With harmonic transition-state theory on RPBE//rev-vdW-DF2, we obtain for CHC* → C2* + H* on Ir(100) a log10(k_f/s⁻¹) at 200 °C of -0.7, a log10(k_f/s⁻¹) at 300 °C of 1.7, a log10(k_f/s⁻¹) at 400 °C of 3.4 and a log₁₀(k_−1/s⁻¹), reverse step, per site with θ = 1 for each reacting adsorbate, T = 300 °C of 7.7. Calculations on the reaction Rh(hfac)(CO)2* → Rh(hfac)(CO)* + CO* on Rh(111) precovered with 4.5 C2H5 per nm² (1.57 nm² cell, hfac: hexafluoroacetylacetonate) with harmonic transition-state theory on rev-vdW-DF2 (remark: this method missed its lab check on clean surfaces' barriers; may be too fast, as any rise to the separated fragments isn't counted) yield a log10(k_f/s⁻¹) at 200 °C of 12.0, a log10(k_f/s⁻¹) at 300 °C of 12.1, a log10(k_f/s⁻¹) at 400 °C of 12.2 and a log10 of the reactive uptake coefficient at 300 °C, excluding site blocking by the layer of 0.0. Calculations on the HfNBr₃* + H* → HfNBr₂* + HBr* step on the (100) surface of HfN with mixed Hf/N termination with harmonic transition-state theory on optB88-vdW//rev-vdW-DF2 (remark: the same calculation in rev-vdW-DF2 missed its lab check on barriers; freeing the products takes more than this barrier; a much lower path may exist; the path's real top is probably higher; only an estimate, as no saddle converged; a reactant or product has no intact minimum) yield a 200 °C forward rate constant per site at unit coverages, log10(k/s⁻¹) of -17.2, a 300 °C forward rate constant per site at unit coverages, log10(k/s⁻¹) of -11.9 and a 400 °C forward rate constant per site at unit coverages, log10(k/s⁻¹) of -8.2. With harmonic transition-state theory on optB88-vdW//rev-vdW-DF2, we obtain for the reaction Ti(N(CH3)2)2Cl2* → Ti(N(CH3)2)Cl2* + N(CH3)2* on Al-terminated Al3Ti(110) precovered with 2.9 CH3CH(CH2)CH3 per nm² (1.4 nm² cell) (remark: the same calculation in rev-vdW-DF2 missed its lab check on clean surfaces' barriers; the layer rearranges into a higher form than its reference, and a lower one may exist; the search may have missed a lower arrangement of the layer; may be too fast, as any rise to the separated fragments isn't counted) a log10(k_f/s⁻¹) at 200 °C of 6.1, a log10(k_f/s⁻¹) at 300 °C of 7.5, a log10(k_f/s⁻¹) at 400 °C of 8.4 and a log10 of the reactive uptake coefficient at 300 °C, excluding site blocking by the layer of -5.2. With harmonic transition-state theory on r2SCAN+rVV10//rev-vdW-DF2, we obtain for the NH₃* + Cl* → NH₂* + HCl* step on the (0001) surface of Ti₅Si₃ with mixed Si/Ti termination (remark: the same calculation in rev-vdW-DF2 missed its lab check on barriers; run without spin, with rev-vdW-DF2's change with spin added; the program warned about an electronic state) a 200 °C forward rate constant per site at unit coverages, log10(k/s⁻¹) of -11.5, a 300 °C forward rate constant per site at unit coverages, log10(k/s⁻¹) of -7.1, a 400 °C forward rate constant per site at unit coverages, log10(k/s⁻¹) of -4.0 and a log₁₀(k_−1/s⁻¹), reverse step, per site with θ = 1 for each reacting adsorbate, T = 300 °C of 9.3. With harmonic transition-state theory on optB88-vdW//rev-vdW-DF2, we obtain for *CH₃CCH → *CH₃CC + *H on the Al/Ru-terminated RuAl(110) facet (remark: the same calculation in rev-vdW-DF2 missed its lab check on barriers) a log10(k_f/s⁻¹) at 200 °C of 4.2, a log10(k_f/s⁻¹) at 300 °C of 6.0, a log10(k_f/s⁻¹) at 400 °C of 7.4, a log₁₀(k_−1/s⁻¹), reverse step, per site with θ = 1 for each reacting adsorbate, T = 300 °C of 7.3 and a common logarithm of the reaction probability per molecule striking the surface from the gas at 300 °C of 0.0. With harmonic transition-state theory on r2SCAN+rVV10//rev-vdW-DF2, we obtain for SiH₃Cl* → SiH₂Cl* + H* on I-precovered, Si-terminated Mo₃Si(110) (5.9 I/nm²) (slab area 1.35 × 10⁻¹⁴ cm² per cell) (remark: the same calculation in rev-vdW-DF2 missed its lab check on clean surfaces' barriers; the layer rearranges into a higher form than its reference, and a lower one may exist; getting through the layer probably has a higher barrier) a log10(k_f/s⁻¹) at 200 °C of 4.0, a log10(k_f/s⁻¹) at 300 °C of 5.2, a log10(k_f/s⁻¹) at 400 °C of 6.0, a log₁₀(k_−1/s⁻¹), reverse step, per site with θ = 1 for each reacting adsorbate, T = 300 °C of 12.7 and a log10 of the reactive uptake coefficient at 300 °C, excluding site blocking by the layer of -7.7. Calculations on the decomposition of surface-bound MoO₂I to surface-bound MoOI and O on Mo(110) already carrying 6.2 O adatoms per nm² (slab area 1.12 × 10⁻¹⁴ cm² per cell) with harmonic transition-state theory on r2SCAN+rVV10//rev-vdW-DF2 (remark: the same calculation in rev-vdW-DF2 missed its lab check on clean surfaces' barriers; the layer rearranges into a higher form than its reference, and a lower one may exist) yield a log10(k_f/s⁻¹) at 200 °C of 7.5, a log10(k_f/s⁻¹) at 300 °C of 8.5 and a log10(k_f/s⁻¹) at 400 °C of 9.1.